Calculated properties

When a hydroxyl's O at interstitial H (charge +1) in a-InGaZnO (In:Ga:Zn = 5:1:6) is calculated with r2SCAN meta-GGA (remark: such values missed their lab check; a learned potential made the glass; some sites aren't minima in HSE06; some sites include a lasting rearrangement of the glass), the unsigned ¹⁷O QCC (C_Q), avg. of the 8 O(1 In, 2 Zn) sites is 4.91 MHz.